regular Ge-Ge bond near the interface of GeO2 on Ge(001) after nitridation of the GeO2, with 2 F atoms added, 1.1 Å into the Ge from interface 2 by DFT-r2SCAN (remark: one site in one model; one charge is only metastable; includes a wider rearrangement of the stack; the same calculation in HSE06 missed its lab check) -> ε(+2/+1) − E_VBM, Ge 0.29 eV, ε(+2/0) − E_VBM, Ge -0.41 eV, ε(+1/0) − E_VBM, Ge -1.12 eV, ε(0/-2) − E_VBM, Ge 0.70 eV
V_O–H complex near the Ge(001)/HfO2 interface, 0.4 Å into the amorphous HfO2 from interface 1, the upper (001) face of Ge against HfO2 by DFT-HSE06 (remark: one site in one model; a metastable level; includes a wider rearrangement of the stack; this method missed its lab check) -> ε(+3/+2) − E_VBM, Ge 0.42 eV
interstitial H near the Ge(001)/SiO2 interface, 1.0 Å into the amorphous SiO2 from interface 2, bonded to 1 O at charge +1, bonded to 1 Ge at charge -1 by TASK (remark: one site in one model; a metastable level in HSE06; the H stays a proton, with its electrons on the stack's own atoms; the same calculation in HSE06 missed its lab check) -> ε(+1/0) − E_VBM, Ge 0.65 eV